DFT results

Formula & Symmetry & Method & Formation energy of a surface O vacancy [eV] \\
\hline
triclinic Li3 O10 Ti2 V3 & No. 2 & r2SCAN+U & 4.89 \\